TiN [Fm$\bar{3}$m], under a constant hydrostatic tension of 2 GPa, in shear on (110) along [1-10], other stresses relaxed, stress and strain counted from the hydrostatic state; r²SCAN; bond distance r_Ti–N (bond with the largest elongation, shear strain 0%): 2.121 angstrom; bond distance r_Ti–N (bond with the largest elongation, shear strain 1.4%): 2.136 angstrom; bond distance r_Ti–N (bond with the largest elongation, shear strain 3.5%): 2.160 angstrom; bond distance r_Ti–N (bond with the largest elongation, shear strain 7%): 2.205 angstrom; bond distance r_Ti–N (bond with the largest elongation, shear strain 10.5%): 2.255 angstrom